Computed values

crystal; symmetry; case; method; remark; result
bare buckled-dimer Ge(100), p(2×2) cell, following oxygen adsorption to 1.6 × 10¹⁴ cm⁻²; -; removal of one surface atom as Ge(g), 1.28 nm² slab cell; r2SCAN+rVV10; "not checked against measurements; a rebuilt layer, which a real surface needn't reach; an upper bound"; E_rem, lowest value among the sites found, any ligands sourced from the surface 5.21 eV
gaseous Si(CH2tBu)F3; -; name: trifluoro(neopentyl)silane; PBE0-D3(BJ)//ωB97X-D3(BJ); "this method's mean absolute error is over its lab check's limit; the ion is at best metastable; a dipole-bound anion wouldn't show in this basis"; electron affinity E(optimized neutral) − E(optimized anion) -0.74 eV
MFM capacitor at 0 V (ferroelectric: tetragonal P4mm PbZr0.5Ti0.5O3 (001), both electrodes: Ag (001)); -; 17 cation planes thick, ending in PbO, ordered alloy, fcc Ag strained to fit the film, single domain; TASK on r2SCAN+rVV10 geometries; "the same calculation in HSE06 missed its lab check; an interface reacted"; "Schottky barrier for electrons ΦBn (P away from the contact) 1.67 eV; electron barrier Φe at the interface with positive bound polarization charge 1.30 eV; hole barrier height for polarization directed away from the interface 1.73 eV; φBp at the interface where P points from the film into the electrode 2.10 eV"
ferroelectric lithium niobate; -; Y_Nb center; HSE06; -; "highest stable charge state 4 e; lowest thermodynamically stable charge state -2 e"
reaction Ru(acac)3* + H* → Ru(acac)2* + Hacac* on Ru(0001); -; Hacac: acetylacetone (enol), acac: acetylacetonate; harmonic transition-state theory on optB88-vdW//rev-vdW-DF2; "the same calculation in rev-vdW-DF2 missed its lab check on barriers; only an estimate, as no saddle converged"; log10 of the reverse rate coefficient in s⁻¹ per surface site at 300 °C, for unit coverages of the reacting species -2.0
a-SiO2 with a surface OH coverage of 4.1 per nm²; -; "reaction Ru(tmm)(CO)3 → Ru(tmm)(CO)2* + CO (Ru(tmm)(CO)3 = tricarbonyl(trimethylenemethane)ruthenium) at a full inhibitor layer of tris(dimethylamino)(methyl)silane (bound by SiMe(NMe2)3 + H* → SiC5H15N2* + C2H7N; 1.4 per nm²), in-plane cell area 1.45 nm²"; optB88-vdW//r2SCAN+rVV10; "not checked against measurements; one patch of a glass that a learned potential made; the slab has a lower form"; "apparent activation energy relative to the separated reactants 0.99 eV; activation barrier relative to the adsorbed state 1.83 eV; change in transition-state energy due to the inhibitor (inhibited − uninhibited, most favorable site on each) 0.28 eV; adsorbed-product state energy with respect to the isolated reactants 0.94 eV; reaction energy to the fully separated products, referenced to the separated reactants 0.75 eV"
W at the Σ3 (111)[1-10] symmetric tilt grain boundary in fcc Cu; -; one solute atom per 0.66 nm²; PBEsol; the same calculation in r2SCAN missed its lab check; energy change on moving the solute from a substitutional site in bulk Cu to the most stable segregation site -0.03 eV
reduced-density amorphous InGaZnO4 (ρ = 5.53 g cm⁻³); -; "Ga atom (neighbours O at 1.77, 1.77 and 1.80 Å; nearest metal In at 3.17 Å; 2.23 Å from the defect) at an O vacancy (charge +2; the missing O was bonded to 2 In, 1 Ga and 1 Zn; nearest metals Ga at 2.2 Å, In at 2.3 Å, In at 2.6 Å, Zn at 3.7 Å and Zn at 3.7 Å)"; HSE06 ΔSCF on r2SCAN geometries; "not checked against measurements; a learned potential made the glass; includes a lasting rearrangement of the glass; without the cell's charged background, about 0.2 eV higher per unit of positive charge"; EB(Ga 2p) − ⟨EB(Ga 2p, defect-free film)⟩ 1.04 eV
the gas-phase reaction Cu(OEt) → CuH + MeCHO; -; -; transition-state theory on ωB97M-V//PBE0-D3(BJ); not checked against measurements; "log10 of the first-order rate coefficient at the high-pressure limit, in s⁻¹, at 200 °C 1.9; log10 of the first-order rate coefficient at the high-pressure limit, in s⁻¹, at 300 °C 3.9; log10 of the first-order rate coefficient at the high-pressure limit, in s⁻¹, at 400 °C 5.3"
gas-phase reaction ZrCpH3 → ZrCpH2 + H; -; -; a collision-limit estimate on r2SCAN-D4//PBE0-D3(BJ); not checked against measurements; "log10 of an upper bound on the high-pressure rate constant in s⁻¹ at 200 °C -16.5; log10 of an upper bound on the high-pressure rate constant in s⁻¹ at 300 °C -10.7; log10 of an upper bound on the high-pressure rate constant in s⁻¹ at 400 °C -6.7"
4H-SiC with SiO2 films on its polar faces; -; "Si atom (bonded to 4 C at 1.88 to 1.89 Å; 6.4 Å into the 4H-SiC from the interface at the C face (000-1) of 4H-SiC) in a stack"; HSE06 ΔSCF; "atoms' shifts narrowly missed their lab check; one small model of the interface; the frozen core made Si's shifts 12% too large in test molecules"; Si 2p CLS vs. mean BE inside 4H-SiC 0.03 eV
atomic H adsorbed on 4H-SiC(000-1), with one H on each top C atom; -; θ = 1.02 nm⁻²; r2SCAN+rVV10; -; closest nonbonded H···H contact between adsorbate and surface 2.33 Å
a-Ga2O3; -; "O atom (neighbours Ga at 1.89 Å (which has 5 O), Ga at 1.89 Å (4 O), Ga at 1.94 Å (4 O); 2.77 Å from the defect) at an O vacancy (charge +1; the missing O was bonded to 3 Ga; nearest metals Ga at 1.7 Å, Ga at 2.1 Å, Ga at 2.4 Å, Ga at 2.6 Å and Ga at 3.3 Å)"; HSE06 on r2SCAN geometries; "a learned potential made the glass; this form is never the stable one in HSE06"; "Ns↑ − Ns↓ in the atom's PAW sphere 0.008 electrons; atomic p spin population (PAW sphere) 0.049 electrons"
single Li atom on free-standing graphene with an O-doped divacancy (4 rim C atoms replaced by O); -; -; rev-vdW-DF2 on r2SCAN+rVV10 geometries; the same calculation in r2SCAN+rVV10 missed its lab check; "binding energy at the global-minimum site with respect to the free atom, positive if bound 2.69 eV; ΔE_min (ref. adatom on pristine sheet) -1.38 eV"
the gas-phase dissociation tBuCOOH⁺ → (CH3)3CCO2⁺ (as loosely held pieces) + H; -; parent molecule: pivalic acid; ωB97M-V//ωB97X-D3(BJ); not checked against measurements; reaction energy for dissociation at 0 K 0.38 eV
tungsten carbide; P-6m2, #187; isolated 0.73 nm thick (11-20) slab, 5-atomic-layer film with current flowing along [0001] at 300 K; PBEsol + non-self-consistent spin-orbit coupling on rescaled r2SCAN geometries; "not checked against measurements; functionals differ widely on its moments"; "ballistic conductance per unit width at E − EF = -0.2 eV 4.11 G₀/nm; ballistic conductance per unit width at E − EF = -0.1 eV 4.28 G₀/nm; ballistic conductance per unit width at E − EF = +0.1 eV 6.50 G₀/nm; ballistic conductance per unit width at E − EF = +0.2 eV 6.69 G₀/nm"